compound	symmetry	system	method	remark	highest Γ-point phonon frequency [cm^-1]
Lu2O5Sr3Te	No. 123	-	PBEsol	without LO-TO splitting	706
HfZr3N4	Pmmm	-	SOGGA11	without LO-TO splitting	535
AgBa2P	No. 166	-	r²SCAN	without LO-TO splitting	198
Cl6LiMn	No. 12	-	rVV10	without LO-TO splitting	366
ClPo	No. 12	(001) in-plane biaxial strain of +0.75%	HSE06+D3(BJ)	without LO-TO splitting	267
HgPb3Se3Te	R3m	at 4 GPa	r²SCAN	without LO-TO splitting	155
Hg3Mg4O7	No. 139	-	PET-OMAD-S (machine-learned potential)	without LO-TO splitting	629
Cu2GaInS2Se2	No. 42	-	PBEsol	without LO-TO splitting	324
Cs2Fe4SSe3	No. 38	-	SevenNet-l3i5 (machine-learned potential)	without LO-TO splitting	369
FeGe3Se2Te2	Cm	-	PBEsol	not the ground state; without LO-TO splitting	169
ZrTiGe2O8	Immm	-	PBEsol	without LO-TO splitting	805
TiSiO4	Pnc2	-	SevenNet-0+D3(BJ) (machine-learned potential)	without LO-TO splitting	850